First-principles data

Q: What does RPBE//r²SCAN+rVV10 give for the ligand transfer F* + NbCl5 → Cl* + NbFCl4, which hands Cl to a top Hf atom (originally bonded to 5 F and 3 O) on fluorine-terminated m-HfO2(-111) with a F surface density of 18.3 nm⁻² (1.31 nm² cell) (remark: not checked against measurements; the starting site has a lower form; the surface is metastable, as it has a lower form)?
A: The energy of the most strongly bound state found (relative to the separated reactants) is 0.14 eV.

Task: estimate the r²SCAN+rVV10 result for the ligand transfer F* + HCl → Cl* + HF, which hands Cl to a top In atom (originally bonded to 6 F) on (01-12) surface of InF3 (1.17 nm² cell) (remark: not checked against measurements).
Answer: energy of the most strongly bound state found (relative to the separated reactants) -1.48 eV and reaction energy (from the most strongly bound state found to the separated products) 1.16 eV

Q: What does ωB97M-V//r²SCAN+rVV10 give for the ligand transfer F* + GeCl4 → Cl* + GeFCl3, which hands Cl to a top Ga atom (originally bonded to 3 F and 2 O) on fluorinated β-Ga2O3(010), θ(F) = 11.6 nm⁻² (1.37 nm² cell) (remark: not checked against measurements; the surface is metastable, as it has a lower form)?
A: The energy of the most strongly bound state found (relative to the separated reactants) is -1.33 eV.

Q: What does rev-vdW-DF2//r²SCAN+rVV10 give for the ligand transfer F* + HCl → Cl* + HF, which hands Cl to a top Ga atom (originally bonded to 5 F) on GaF3(01-12), fivefold site (2.01 nm² cell) (remark: not checked against measurements)?
A: The energy of the most strongly bound state found (relative to the separated reactants) is -1.44 eV.

Task: estimate the rev-vdW-DF2//r²SCAN+rVV10 result for the ligand transfer F* + HCl → Cl* + HF, which hands Cl to a top Al atom (originally bonded to 2 O and 2 F) on fluorinated alpha-Al2O3(0001), 10.2 F/nm² (1.37 nm² cell) (remark: not checked against measurements; the starting site has a lower form).
Answer: energy of the most strongly bound state found (relative to the separated reactants) -0.50 eV and reaction energy (from the most strongly bound state found to the separated products) 0.70 eV

Task: estimate the HSE06-D3(BJ)//r²SCAN+rVV10 result for the ligand transfer F* + Zn(C2H5)2 → C2H5* + ZnF(C2H5), which hands C2H5 to a top Al atom (originally bonded to 5 F) on amorphous-state AlF3 (1.39 nm² cell) (remark: not checked against measurements; one site of one small amorphous model).
Answer: energy of the most strongly bound state found (relative to the separated reactants) -1.43 eV and reaction energy (from the most strongly bound state found to the separated products) 2.07 eV

Q: What does RPBE//r²SCAN+rVV10 give for the ligand transfer F* + Ga(CH3)3 → CH3* + GaF(CH3)2, which hands CH3 to a top Hf atom (originally bonded to 6 F) on amorphous-state HfF4 (1.39 nm² cell) (remark: not checked against measurements; one site of one small amorphous model)?
A: The energy of the most strongly bound state found (relative to the separated reactants) is 0.41 eV and the reaction energy (from the most strongly bound state found to the separated products) is 0.43 eV.

Q: What does ωB97M-V//r²SCAN+rVV10 give for the ligand transfer F* + SiCl(CH3)3 → Cl* + SiF(CH3)3, which hands Cl to a top Zr atom (originally bonded to 6 F) on β-ZrF4(100) (1.54 nm² cell) (remark: not checked against measurements)?
A: The energy of the most strongly bound state found (relative to the separated reactants) is -1.37 eV and the reaction energy (from the most strongly bound state found to the separated products) is 1.26 eV.